bare, unpassivated (-111) surface of the monoclinic polymorph of HfO2, O atom (bonded to C, and to Hf of the surface; O-C 1.17 Å, O-surface Hf 2.48 Å; one of 2 alike) of intact adsorbed Mo(CO)6, adsorbed at an areal density of 0.76/nm² | r2SCAN ΔSCF on r2SCAN+rVV10 geometries (remark: not checked against measurements) | core-level O 1s binding-energy shift (relative to O bonded to C in gaseous hexacarbonylmolybdenum): -1.70 eV | initial-state part of the O 1s shift (relative to O bonded to C in gaseous hexacarbonylmolybdenum): -0.46 eV | final-state (screening) part of the O 1s shift (relative to O bonded to C in gaseous hexacarbonylmolybdenum): -1.24 eV
a-Al2O3/a-InGaZnO4 stack, O atom (bonded to 3 Al at 1.83 to 1.89 Å; 2.7 Å from the defect's centre; 1.3 Å into the amorphous Al2O3 from the interface) at Sn on Ga's site with added H (charge +2; 0.5 Å into the amorphous InGaZnO4 from the interface) in a stack | HSE06 ΔSCF (remark: atoms' shifts narrowly missed their lab check; one small model of the interface; includes a wider rearrangement of the stack; atoms move off their sites) | O 1s binding energy shift with respect to the same atom without the defect: -0.67 eV